CoSi2(111) (bare, Si-Co-Si termination), surface Si atom (bonded to 3 Co and 2 Si, and to Co of the adsorbate; 0.1 Å below the adsorbate-free surface's top heavy atom) beside intact adsorbed Co(CO)3(NO), coverage 0.91 per nm² by r2SCAN ΔSCF on r2SCAN+rVV10 geometries (remark: its lab check passed, but had no case like this; at best metastable, as a reacted form is lower) => core-level Si 2p3/2 binding energy (from the Fermi level, calibrated to one measured line) 98.91 eV, core-level Si 2p3/2 binding-energy shift (relative to the substrate's own line) -0.47 eV, initial-state part of the Si 2p3/2 shift (relative to the substrate's own line) -0.30 eV, final-state (screening) part of the Si 2p3/2 shift (relative to the substrate's own line) -0.17 eV
substrate-free alpha-Al2O3 film (R-3c corundum) with (01-12) orientation and 6 layers of cations, indexed on a 4.8 × 4.8 × 13.0 Å cell, bare by r2SCAN+rVV10 (remark: this method missed its lab check) => change from the bulk in the spacing between cation layers 1 and 2 (counted from the surface, mean of both faces) -9.6 %, change from the bulk in the spacing between cation layers 2 and 3 (counted from the surface, mean of both faces) 2.9 %, change from the bulk in the spacing between cation layers 3 and 4 (counted from the surface, mean of both faces) -2.1 %
single Cu adatom on the W(110) surface whose outermost layer is one-quarter Ag by transition-state theory on RPBE with r2SCAN+rVV10's prefactor (remark: not checked against measurements; the added element's arrangement is assumed; the prefactor is assumed, and may be tenfold off) => rate per path of exchange with a surface atom (25 °C) 300000 s⁻¹, rate per path of exchange with a surface atom (100 °C) 7.1e+06 s⁻¹, rate per path of exchange with a surface atom (250 °C) 2.6e+08 s⁻¹, rate per path of exchange with a surface atom (400 °C) 2e+09 s⁻¹
bare β-Ga2O3(010), surface Ga atom (bonded to 3 O, and to Cl of the adsorbate; 0.1 Å below the adsorbate-free surface's top heavy atom; one of 2 alike) beside the adsorbed product of the step MoO2Cl2 → MoO2Cl* + Cl*, coverage 0.73 per nm² by PBEsol ΔSCF on r2SCAN+rVV10 geometries (remark: its lab check passed, but had no case like this; the surface is metastable, as it has a lower form; the product may have lower forms) => core-level Ga 2p3/2 binding-energy shift (relative to the substrate's own line) 0.65 eV
alpha-germanium, defect pair of substitutional As and substitutional P (As_Ge–P_Ge), in its lowest form at each charge by DFT-r2SCAN (remark: the pair may not be bound) => transition level above valence band (+1/0) 0.21 eV, pressure coefficient of the transition level's height above the valence band (+1/0) -7 meV/GPa, pressure coefficient of the transition level's depth below the conduction band (+1/0) 54 meV/GPa
gas-phase dissociation InMe(OAc) → InMe + OAc by r2SCAN-D4//ωB97X-D3(BJ) (remark: not checked against measurements) => bond dissociation energy at 0 K 2.80 eV
gaseous BH(OMe)2, name: dimethoxyborane by ωB97M-V without VV10//ωB97X-D3(BJ) => dipole moment 1.58 D
zinc blende Al0.67Sc0.33N with Hf on 12.5% of the cation sites and compensating vacancies on 4.17% of the cation sites, stress-free, one quasi-random Al24Sc16Hf6N48 cell by HSE06 on r2SCAN+rVV10 geometries (remark: this method missed its lab check) => computed band gap (counting any defect levels) 2.44 eV
gas-phase reaction MoO2(tBu-amd)2 + H2 → MoO2H(tBu-amd) + HtBu-amd, tBu-amd: N,N'-di-tert-butylacetamidinato by ωB97M-V//PBE0-D3(BJ) (remark: not checked against measurements) => reaction enthalpy at 298 K 37.9 kJ/mol, Gibbs energy of reaction at 298 K and 1 bar 3 kJ/mol, Gibbs energy of reaction at 500 K and 1 bar -21 kJ/mol, Gibbs energy of reaction at 700 K and 1 bar -45 kJ/mol
monoclinic HfO2 with a (-122) twin boundary by DFT-r2SCAN (remark: not checked against measurements) => work of separation 2.41 J/m²
zinc-blende Al0.67Sc0.33N co-doped with 2.08% Ti on the cation sublattice and 2.08% C on the anion sublattice, stress-free, one quasi-random Al31Sc16TiCN47 cell by DFT (LDA) (remark: not checked against measurements) => energy relative to the wurtzite phase 109.2 meV per formula unit
polar dissociation of an isolated SnF3Br molecule to SnF2Br⁺ and F⁻ by electron impact by B2GP-PLYP-D3(BJ)//ωB97X-D3(BJ) (remark: not checked against measurements) => thermochemical threshold energy at 0 K 10.45 eV
non-crystalline In–Ga–Zn oxide with [In]:[Ga]:[Zn] = 1:1:4, O atom (bonded to 1 Ga and 3 Zn; to 1 Ga and 2 Zn without the defect; 3.45 Å from the defect) at interstitial H (charge -1; as a hydroxyl; nearest metals In at 2.4 Å, Zn at 2.5 Å, In at 2.6 Å, Zn at 2.6 Å and Ga at 3.5 Å) by HSE06 on r2SCAN geometries (remark: such values missed their lab check; a learned potential made the glass; it may ionize in a larger cell; metals trap two of the electrons, and in HSE06 such forms are almost never as stable as charge +1) => quadrupole coupling C_Q of ¹⁷O -2.60 MHz
perovskite CaTiO3 with 1 Mg for Ti and 2 Ta for Ti in 8 formula units, lowest arrangement found, stress-free, space group P1, pseudocubic axes a ≤ b ≤ c by DFT-PBEsol (remark: not checked against measurements; the cell is polar, so this may be a frozen ferroelectric's response; includes local shifts around the defects) => ionic polarization from formal charges 4.9 μC/cm²
the first transition state in the aqueous oxidation of the Si-C bond of Si(OH)3-CH2SiH3 (a cluster model of SiC or SiCO) by peracetic acid, 3 further explicit waters, etchant at 1 mol/L, multistep oxidation; at this point: Si-O forms and H transfer by B3LYP-D4/C-PCM => Si-C distance (bond to the leaving group) 1.857 Å, magnitude of the imaginary frequency 110 cm-1, Si-O distance (forming bond) 2.420 Å, angle between the forming bond and the bond to the leaving group 79 degrees
zinc-blende GaSb in F-43m, F on Sb's site, neutral, F relaxed off the site, like an interstitial beside a vacancy by DFT-HSE06 (remark: from a small supercell, whose images affect the defect strongly) => distance from F to Ga (the 2 nearest Ga among the neighbors of F and of its starting site) 2.06 Å, stretching force constant between F and Ga (the 2 nearest Ga among the neighbors of F and of its starting site) 1.1 eV/Å², distance from F to Ga (the 3rd nearest Ga among the neighbors of F and of its starting site) 3.25 Å, stretching force constant between F and Ga (the 3rd nearest Ga among the neighbors of F and of its starting site) -0.1 eV/Å², distance from F to Ga (the 4th nearest Ga among the neighbors of F and of its starting site) 3.26 Å, stretching force constant between F and Ga (the 4th nearest Ga among the neighbors of F and of its starting site) 0.1 eV/Å²
interstitial C at the Al3Sc(111)/N-terminated TiN(111) coincidence interface, most stable interstitial site, one solute atom per 0.87 nm², matched at 1:4 surface cells, rotated by 0°, TiN strained by -3.4% and -3.4% by DFT-r2SCAN (remark: not checked against measurements; an idealized interface, with no sites tried inside the TiN) => segregation energy from an interstitial site in bulk Al3Sc (negative if bound) 0.09 eV
the gas-phase ion-pair formation e⁻ + CF3OO → CF3O⁻ + O⁺ + e⁻, parent molecule: trifluoromethylperoxyl radical by B2GP-PLYP-D3(BJ)//ωB97X-D3(BJ) (remark: not checked against measurements) => thermochemical threshold energy at 0 K 11.58 eV
hydroxylated α-cristobalite SiO2(101) (single silanols, 4.9 OH/nm²), O atom (in C9H17N2O3Zr; bonded to 2 O) of the adsorbed product of the step O-Zr(C5H5)(NMe2)2* + O3 → O-Zr(C5H5)(NMe2)(NMeCH2-OOOH)* (earlier: ZrCp(NMe2)3 binds at O-H and loses NMe2 as HNMe2), coverage 0.61 per nm² by r2SCAN+rVV10 (remark: the product may have lower forms) => shortest bond length O-O 1.41 Å, longest bond length O-O 1.47 Å, height above the adsorbate-free surface's top heavy atom 2.5 Å
gas-phase dissociation RuCp(allyl)(CO)⁻ (rearranged) → Ru(allyl)(CO) + Cp⁻ by ωB97M-V//ωB97X-D3(BJ) (remark: not checked against measurements; the ion is at best metastable) => dissociation energy at 0 K 2.40 eV
clean (110) surface of molybdenum, reaction Mo(PhEt)2 → C16H19Mo* + H* (by C-H scission; Mo(PhEt)2 = bis(ethylbenzene)molybdenum) at a full inhibitor layer of aniline (bound by aniline → C6H6N* + ½ H2; 2.6 per nm²), less one molecule per cell,, 1.54 nm² cell, gas at 10 Pa by transition-state theory on optB88-vdW//r2SCAN+rVV10 (remark: not checked against measurements; a spectator ligand has slipped on or left its metal; a structure isn't fully relaxed; with estimated vibrations) => log10 of the reaction probability per collision (250 °C) 0.0
the gas-phase dissociative electron attachment e⁻ + GaEt3 → GaEt2⁻ + C2H5 by B2GP-PLYP-D3(BJ)//ωB97X-D3(BJ) (remark: not checked against measurements) => thermochemical threshold energy at 0 K 1.96 eV
the gas-phase dissociative ionization e⁻ + CF2BrI → CF2Br⁺ + I + 2 e⁻ by CCSD(T)//ωB97X-D3(BJ) => thermochemical threshold energy at 0 K 10.40 eV
gaseous Mo(NtBu)2Br2⁻, doublet, anion of: dibromobis(tert-butylimido)molybdenum by ωB97X-D3(BJ) => N-Mo-N angle 114 degrees
rock-salt magnesium monoxide, Al at an interstitial site (Al_i), charge +3 by DFT-r2SCAN => distance from Al to O (the 4 nearest O) 1.72 Å, stretching force constant between Al and O (the 4 nearest O) 20.1 eV/Å², distance from Al to Mg (the 4 nearest Mg) 2.33 Å, stretching force constant between Al and Mg (the 4 nearest Mg) 9.5 eV/Å²
the aqueous reaction H2SO4 + Sn(OH)3(OSn(OH)3) → Sn(OH)3(OS(O)2(OH)) + Sn(OH)4, undissociated molecules at 1 mol/L in pure water, no explicit solvent by r2SCAN-D4/SMD//B3LYP-D4 (remark: checked against only a few measurements) => Gibbs energy of reaction at 25 °C -21.8 kJ/mol
GeSbZr in P4/nmm, r2SCAN structure by HSE06 + Boltzmann transport with a constant mean free path (remark: not checked against measurements) => transverse orbital magnetoresistance Δρ/ρ (averaged over three axes, with field times mean free path at 100 T nm) 1.3 %, transverse orbital magnetoresistance Δρ/ρ (averaged over three axes, with field times mean free path at 1000 T nm) 42 %, longitudinal orbital magnetoresistance Δρ/ρ (averaged over three axes, with field times mean free path at 100 T nm) 0.61 %, longitudinal orbital magnetoresistance Δρ/ρ (averaged over three axes, with field times mean free path at 1000 T nm) 15 %
polar Pca2₁ phase of HfO2 doped with N on 6.25% of anion sites and compensated by vacancies on 3.12% of O sites, stress-free, Hf32O58N4 cell, uniform polarization reversal with the polar and spacer layers swapping roles by r2SCAN+rVV10 => mean travel of the anions relative to the cations 0.499 Å, effective charge of an anion over its travel -2.01 e
gaseous V(O)Me⁺, doublet, cation of: methyloxovanadium by ωB97X-D3(BJ) => zero-point energy 1.018 eV, lowest harmonic wavenumber 51 cm-1, highest harmonic wavenumber 3193 cm-1
H⁺ + C2HF + 2e⁻ channel in electron ionization of gaseous CH2=CF, parent molecule: 1-fluorovinyl radical by PBE0-D3(BJ)//ωB97X-D3(BJ) (remark: not checked against measurements) => thermochemical threshold energy at 0 K 15.96 eV
diamond cubic elemental silicon, Ge–vacancy pair (Ge_Si–V_Si), charge -1, spin 3/2, about C3v symmetry, nucleus: Si with 3 Si at 2.35 to 2.37 Å and 1 Ge at 2.44 Å, 4.37 Å from the atom with the most spin, mean of 3 alike by r2SCAN on HSE06 geometries (remark: the ground state is unsure) => net spin on the atom (in its Voronoi cell) 0.067 electrons
aqueous Si-Si bond oxidation reaction Si(SiH3)F2-SiH3 + HOCl (cluster model of silicon), 3 further explicit waters, etchant at 1 mol/L, multistep oxidation by PBE0-D3(BJ)/SMD//B3LYP-D4 (remark: this method missed its lab check) => Gibbs energy of the reactant complex relative to the separated reactants (25 °C) 27.9 kJ/mol, Gibbs energy of the intermediate relative to the separated reactants (adduct, 25 °C) 32.3 kJ/mol, Gibbs energy of the second transition state relative to the separated reactants (Si-O forms, Si-Si breaks and O-Cl breaks, 25 °C) 48.4 kJ/mol, Gibbs energy of the product complex relative to the separated reactants (25 °C) -443.4 kJ/mol